Simulation summary

Calculations on the (10-10)-oriented 180° domain wall in Al0.833Gd0.167N with the wurtzite structure (IDB* boundary (zigzag), random-alloy model with 216 sites, one configuration only) with r2SCAN+rVV10 yield a mean bond length dav of Al away from the domain wall of 1.914 Å, a mean bond length dav of Gd away from the domain wall of 2.273 Å, a d_mean(Al) at the domain wall of 1.907 Å and a d_mean(Gd) at the domain wall of 2.282 Å. Calculations on the (10-10)-oriented 180° domain wall in Al0.750Sc0.250N with the wurtzite structure (IDB* boundary (zigzag), random-alloy model with 216 sites, one configuration only) with r2SCAN+rVV10 yield a mean bond length dav of Al away from the domain wall of 1.904 Å, a mean bond length dav of Sc away from the domain wall of 2.071 Å, a d_mean(Al) at the domain wall of 1.897 Å and a d_mean(Sc) at the domain wall of 2.089 Å.